Computed values

[PBE0-D3(BJ)//ωB97X-D3(BJ)] reactant complex of the gas-phase oxidative addition Ru(cod)(CO)2 + CH3CH2I → Ru(C2H5)(cod)I(CO)2, singlet; cod: 1,5-cyclooctadiene (remark: not checked against measurements): relative enthalpy ΔH at 298 K (isolated reactants taken as zero) = -69.9 kJ/mol
[ωB97M-V//ωB97X-D3(BJ)] product-side complex on the gas-phase ligand-exchange pathway from TaHF4 + AlH3 to TaH2F3 + AlH2F, singlet spin state (remark: not checked against measurements): relative enthalpy ΔH at 298 K (isolated reactants taken as zero) = -140.8 kJ/mol
[PW6B95-D3(BJ)//ωB97X-D3(BJ)] reactant complex of the gas-phase ligand exchange Ti(CH3CH(CH3)O)4 + SiH2Cl2 → Ti(CH3CH(CH3)O)3Cl + SiH2ClOCH(CH3)2, singlet spin state (remark: not checked against measurements): relative enthalpy ΔH at 298 K (isolated reactants taken as zero) = -32.0 kJ/mol
[ωB97M-V//ωB97X-D3(BJ)] reactant complex of the gas-phase abstraction Hf(N(CH3)2)3Cp + H → Hf(CH3NCH2)(N(CH3)2)2Cp + H2, multiplicity = 2 (remark: not checked against measurements): relative enthalpy ΔH at 298 K (isolated reactants taken as zero) = -33.3 kJ/mol